amorphous 3:1:1 indium-gallium-zinc oxide, In atom (bonded to 5 O at 2.09 to 2.29 Å), non-defective cell, melt-quench realization 6; r²SCAN with semicore states (remark: such values missed their lab check, which had only other elements; a learned potential made the glass); QCC C_Q for In-115 322 MHz
amorphous In-Zn oxide (In:Zn = 5:1), In atom (bonded to 5 O at 2.04 to 2.18 Å), defect-free, quenched sample 6; r²SCAN with semicore states (remark: such values missed their lab check, which had only other elements; a learned potential made the glass); QCC C_Q for In-115 -237 MHz
amorphous oxide of In and Zn in the atomic ratio 1:5, In atom (bonded to 6 O; 2.92 Å from the defect) at interstitial H (charge -1; as a hydroxyl; nearest metals Zn at 2.5 Å, Zn at 2.5 Å, Zn at 2.6 Å, Zn at 2.7 Å and In at 2.9 Å); LAK on r²SCAN geometries (remark: such values missed their lab check, which had only other elements; a learned potential made the glass; it may ionize in a larger cell; metals trap two of the electrons, and in HSE06 such forms are almost never as stable as charge +1; includes a lasting rearrangement of the glass); QCC C_Q for In-115 -143 MHz
amorphous oxide of In and Ga in the atomic ratio 2:1, In atom (bonded to 6 O at 2.15 to 2.34 Å), non-defective cell, melt-quench realization 5; LAK on r²SCAN geometries (remark: such values missed their lab check, which had only other elements; a learned potential made the glass; the sign means little, as η is near 1); QCC C_Q for In-115 146 MHz
amorphous oxide of In and Ga in the atomic ratio 1:2, In atom (bonded to 5 O; 3.85 Å from the defect) at interstitial H (charge -1; as a hydroxyl; nearest metals Ga at 2.5 Å, Ga at 2.6 Å, In at 2.7 Å, In at 3.2 Å and Ga at 3.2 Å); LAK on r²SCAN geometries (remark: such values missed their lab check, which had only other elements; a learned potential made the glass; metals trap two of the electrons, and in HSE06 such forms are almost never as stable as charge +1; the sign means little, as η is near 1); QCC C_Q for In-115 -106 MHz
amorphous oxide of In and Zn in the atomic ratio 1:3, In atom (bonded to 5 O; 3.66 Å from the defect) at interstitial H (charge +1; as a hydroxyl; nearest metals Zn at 2.4 Å, Zn at 2.4 Å, Zn at 2.5 Å, Zn at 2.5 Å and In at 3.0 Å); LAK on r²SCAN geometries (remark: such values missed their lab check, which had only other elements; a learned potential made the glass; includes a lasting rearrangement of the glass; the sign means little, as η is near 1); QCC C_Q for In-115 -55 MHz
amorphous 2:1:3 indium-gallium-zinc oxide, In atom (bonded to 6 O at 2.09 to 2.34 Å), non-defective cell, melt-quench realization 7; r²SCAN with semicore states (remark: such values missed their lab check, which had only other elements; a learned potential made the glass; the sign means little, as η is near 1); QCC C_Q for In-115 -207 MHz
amorphous In-Ga-Zn oxide (In:Ga:Zn = 3:2:1), In atom (bonded to 6 O; 3.93 Å from the defect) at interstitial H (charge -1; as a hydroxyl; nearest metals Ga at 2.4 Å, Ga at 2.5 Å, Zn at 2.5 Å, In at 2.7 Å and In at 2.7 Å); HSE06 on r²SCAN geometries (remark: such values missed their lab check, which had only other elements; a learned potential made the glass; it may ionize in a larger cell; metals trap two of the electrons, and in HSE06 such forms are almost never as stable as charge +1); QCC C_Q for In-115 118 MHz